First-principles data

[DFT (LDA)] hexachlorobenzene (C6Cl6), (100) in-plane biaxial strain of +1%, no out-of-plane cell relaxation: theoretical electronic band gap = 3.59 eV
[EV93] monoclinic ordered Sn0.5Ge0.5 (C2/m, No. 12), biaxial ε∥ = -1.6%, (001) plane: theoretical electronic band gap = 0.00 eV
[r2SCAN0] In2Ga4Te5Se (Cm): theoretical electronic band gap = 2.35 eV
[DFT (LDA)] monoclinic Cd4Ba3Ge2 (C2/m, No. 12), in the unit cell of Ba3Zn4Ge2: theoretical electronic band gap = 0.00 eV
[HSE06+D3(BJ)] monoclinic C4F12O5Sb2 (C2/c, No. 15): theoretical electronic band gap = 6.34 eV
[hybrid DFT (HSE06)] rhombohedral Sn7Se5Te2 (R-3m, No. 166), under +3.38% shear between [0001] and [1-100]: theoretical electronic band gap = 0.00 eV
[DFT (LDA)] orthorhombic CdPb3Se4 (Amm2, No. 38) (remark: doubtful: the gap is so narrow that the bands may be crossed or inverted): theoretical electronic band gap = 0.10 eV
[evGW0@r2SCAN] HfSnPtS6 (P3m1): theoretical electronic band gap = 1.64 eV
[DFT (LDA)] trigonal MoTa2Si2C5 (P3m1, No. 156), P3m1 ordering, 43% unlike pairs: theoretical electronic band gap = 0.00 eV
[hybrid DFT (HSE06)] TiNi5 (Cmmm), -0.75% biaxial strain in the (001) plane: theoretical electronic band gap = 0.00 eV
[DFT-PBEsol] tetragonal LiCaSb2 (I4/mmm, No. 139): theoretical electronic band gap = 0.00 eV
[HSE06+D3] orthorhombic CH3GeNO (Pnma, No. 62): theoretical electronic band gap = 6.56 eV